Computed values

| Crystal | Symmetry | System | Method | Remark | Result |
|---|---|---|---|---|---|
| tetragonal Mo3WTa2N4 | P4mm, no. 99 | - | PBEsol+DMFT | - | largest lasting moment of a d shell in the paramagnet 0.071 μB; largest instantaneous moment of a d shell 1.699 μB |
| orthorhombic TiAg2K2Se4 | C222, no. 21 | - | PBEsol+DMFT | - | largest lasting moment of a d shell in the paramagnet 0.000 μB; largest instantaneous moment of a d shell 1.478 μB |
| trigonal GeBi4Te7 | P-3m1, no. 164 | ruthenium at the germanium position (Ru_{Ge}), substituted fraction x = 1/4 | PBEsol+DMFT | - | largest lasting moment of a d shell in the paramagnet 0.000 μB; largest instantaneous moment of a d shell 1.231 μB |
| (100) tetragonal manganese mononitride surface | I4/m, no. 87 | film 11.1 angstroms in thickness | PBEsol+DMFT | - | largest lasting moment of a d shell in the paramagnet 2.756 μB; largest instantaneous moment of a d shell 3.167 μB |
| monoclinic MnLaOTe2 | C2/m, no. 12 | iodine at the tellurium position (I_{Te}) (3-fold site), substituted fraction x = 1/12 | PBEsol+DMFT | not the ground state | largest lasting moment of a d shell in the paramagnet 4.441 μB; largest instantaneous moment of a d shell 4.489 μB |
| trigonal CrMoW3N5 | P3m1, no. 156 | - | PBEsol+DMFT | - | largest lasting moment of a d shell in the paramagnet 1.472 μB; largest instantaneous moment of a d shell 2.410 μB |
| L12 TiCo3 | Pm-3m | Ge substituting for Ti, 12.5% Ge | PBEsol+DMFT | - | largest lasting moment of a d shell in the paramagnet 0.389 μB; largest instantaneous moment of a d shell 1.614 μB |
| tetragonal Zn2PdCo | P4/mmm, no. 123 | - | PBEsol+DMFT | - | largest lasting moment of a d shell in the paramagnet 0.314 μB; largest instantaneous moment of a d shell 1.340 μB; mass enhancement of the quasiparticles 1.622 |
| rhombohedral CrAg2Br6 | R-3, no. 148 | - | PBEsol+DMFT | - | largest lasting moment of a d shell in the paramagnet 3.221 μB; largest instantaneous moment of a d shell 3.417 μB |
| tetragonal Ga3Co4Cr | P4/mmm, no. 123 | - | PBEsol+DMFT | - | largest lasting moment of a d shell in the paramagnet 2.047 μB; largest instantaneous moment of a d shell 2.761 μB |
| trigonal Al9CuMo2 | P312, no. 149 | neutral molybdenum vacancy (V_{Mo}) (next to 12 Al), 36-atom host supercell | PBEsol+DMFT | - | largest lasting moment of a d shell in the paramagnet 0.253 μB; largest instantaneous moment of a d shell 1.766 μB |
| Mo3VS6Se2 | P3m1 | neutral S-on-Se antisite (site 1 of 2), 36-atom cell | PBEsol+DMFT | - | largest lasting moment of a d shell in the paramagnet 0.526 μB; largest instantaneous moment of a d shell 1.829 μB |
| tetragonal AlMnSi | I4mm, no. 107 | - | PBEsol+DMFT | - | largest lasting moment of a d shell in the paramagnet 0.000 μB; largest instantaneous moment of a d shell 1.744 μB |
| Na3Ag3Mn3Te5S | P3 | far pair | PBEsol+DMFT | not the ground state | largest lasting moment of a d shell in the paramagnet 4.830 μB; largest instantaneous moment of a d shell 4.848 μB |
| orthorhombic Ti2F3Br3 | Amm2, no. 38 | - | PBEsol+DMFT | - | largest lasting moment of a d shell in the paramagnet 0.381 μB; largest instantaneous moment of a d shell 1.325 μB |
| cubic Mn4WNb | F-43m, no. 216 | - | PBEsol+DMFT | - | largest lasting moment of a d shell in the paramagnet 0.528 μB; largest instantaneous moment of a d shell 2.054 μB |
| WFe4Zn | F-43m | Au substituting for Fe, 1 in 16 | PBEsol+DMFT | - | largest lasting moment of a d shell in the paramagnet 1.055 μB; largest instantaneous moment of a d shell 2.039 μB |
| tetragonal Al5FeRu4 | P4/mmm, no. 123 | neutral ruthenium antisite on the aluminum site (Ru_{Al}) (site 1 of 3), 40-atom host supercell | PBEsol+DMFT | - | largest lasting moment of a d shell in the paramagnet 1.426 μB; largest instantaneous moment of a d shell 2.063 μB |
| orthorhombic PbSnMn | Ima2, no. 46 | - | PBEsol+DMFT | - | largest lasting moment of a d shell in the paramagnet 2.829 μB; largest instantaneous moment of a d shell 3.163 μB |
| Co6Al5Ge | Cmmm | Cu substituting for Co (14-fold site), 16.7% Cu | PBEsol+DMFT | - | largest lasting moment of a d shell in the paramagnet 0.299 μB; largest instantaneous moment of a d shell 1.341 μB |
| hexagonal GaFe6Mn | P-6m2, no. 187 | - | PBEsol+DMFT | - | largest lasting moment of a d shell in the paramagnet 0.917 μB; largest instantaneous moment of a d shell 2.336 μB |
| orthorhombic GaZnAuTi | Pmmm, no. 47 | magnesium at the zinc position (Mg_{Zn}), substituted fraction x = 1/8 | PBEsol+DMFT | - | largest lasting moment of a d shell in the paramagnet 0.281 μB; largest instantaneous moment of a d shell 1.710 μB |
| B2 NiMn | Pm-3m | W substituting for Mn, 6.25% W | PBEsol+DMFT | - | largest lasting moment of a d shell in the paramagnet 3.679 μB; largest instantaneous moment of a d shell 3.804 μB |
| cubic Cu3MoTe4 | P-43m, no. 215 | neutral tellurium vacancy (V_{Te}), 32-atom host supercell | PBEsol+DMFT | - | largest lasting moment of a d shell in the paramagnet 0.721 μB; largest instantaneous moment of a d shell 1.956 μB |
| Ir4Co | I4/m | (110) surface, 8.4 Å film | PBEsol+DMFT | - | largest lasting moment of a d shell in the paramagnet 0.627 μB; largest instantaneous moment of a d shell 1.600 μB; mass enhancement of the quasiparticles 1.306 |
| chalcopyrite CdSiAs2 | I-42d | Pd substituting for Cd, 1 in 10 | PBEsol+DMFT | - | largest lasting moment of a d shell in the paramagnet 0.029 μB; largest instantaneous moment of a d shell 0.666 μB |
| (110) monoclinic NbTiSi4 surface | C2/m, no. 12 | film 10.2 angstroms in thickness | PBEsol+DMFT | - | largest lasting moment of a d shell in the paramagnet 0.315 μB; largest instantaneous moment of a d shell 1.782 μB; mass enhancement of the quasiparticles 1.197 |
| beta-Nb2C | P-31m | La substituting for Nb, 16.7% La | PBEsol+DMFT | - | largest lasting moment of a d shell in the paramagnet 0.099 μB; largest instantaneous moment of a d shell 1.711 μB |
| MgNi5P2 | Immm | (010) surface, 6.4 Å film | PBEsol+DMFT | - | largest lasting moment of a d shell in the paramagnet 0.130 μB; largest instantaneous moment of a d shell 0.988 μB; mass enhancement of the quasiparticles 1.401 |
| rhombohedral Cu3Ni2Pt | R-3m, no. 166 | - | PBEsol+DMFT | - | largest lasting moment of a d shell in the paramagnet 0.594 μB; largest instantaneous moment of a d shell 1.019 μB; mass enhancement of the quasiparticles 2.004 |
| orthorhombic MnCrFe2 | Immm, no. 71 | - | PBEsol+DMFT | - | largest lasting moment of a d shell in the paramagnet 2.578 μB; largest instantaneous moment of a d shell 3.019 μB |
| CoTi2Se4 | C2/m | - | PBEsol+DMFT | - | largest lasting moment of a d shell in the paramagnet 0.866 μB; largest instantaneous moment of a d shell 1.562 μB; mass enhancement of the quasiparticles 2.202 |